DFT results

Formula	Case	Method	Remark	Vertical level above valence band of In0.5Ga0.5As (charge +1 to 0) [eV]	Relaxation energy after the vertical transition (charge +1 to 0) [eV]	Vertical level above valence band of In0.5Ga0.5As (charge 0 to +1) [eV]	Relaxation energy after the vertical transition (charge 0 to +1) [eV]	Mass-weighted displacement ΔQ between the charge states (+1/0) [amu^½ Å]
missing In atom near the interface of Al2O3 on In0.5Ga0.5As(001) terminated by cations	6.4 Å into the In0.5Ga0.5As from interface 2, the lower cation-terminated (001) face of In0.5Ga0.5As against Al2O3, at a site bonded to 4 As	HSE	one site in one model; one charge is only metastable; the defect moves or rebonds away from this site; this method missed its lab check	0.96	0.25	0.22	0.48	7.6